Simulation summary

compound; system; method; remark; reaction energy ΔEr (EFS − EIS) [eV]
unsaturated bond on a Si atom bonded to three other Si atoms, close to the interface of HfSiO4 on Si(001); 0.6 Å into the Si from interface 1, the upper (001) face of Si against HfSiO4, total charge 0, reaction: Si• + H2S → Si-SH + H; RPBE; "one path at one site in one model; the released atom ends up bonded, not free; an end point may not be fully relaxed; the path dips below its start; not checked against measurements"; 0.12
O vacancy near the interface of m-HfO2(001) on a-SiO2; 0.5 Å into the monoclinic HfO2 from interface 2, total charge +2, reaction: H in the O vacancy + H on a nearby anion → the vacancy + H2; HSE; "one path at one site in one model; an end point may not be fully relaxed; the path dips below its start; not checked against measurements"; -0.44
V_O near the interface of HfO2/SiO2 on Si0.5Ge0.5(001) pseudomorphically strained to Si; 0.3 Å into the Si0.5Ge0.5 from interface 1, the upper (001) face of Si0.5Ge0.5 against SiO2, total charge 0, reaction: Si-Si + HF → Si-F + H-Si; r²SCAN+rVV10; "one path at one site in one model; an end point may not be fully relaxed; the path dips below its start; not checked against measurements"; -0.79
C dangling bond on a C adatom above a subsurface second-layer C, back-bonded to three Si, near the interface of SiO2 with the polar (0001) and (000-1) faces of 4H-SiC; 0.5 Å into the amorphous SiO2 from interface 1, the Si face, (0001), of 4H-SiC against SiO2, total charge +1, reaction: among the atoms of C-H + H on an anion, a step that breaks C-H and C-H and forms C-C, Si-C and H-H; HISS; "one path at one site in one model; the same calculation in HSE06 missed its lab check"; 2.16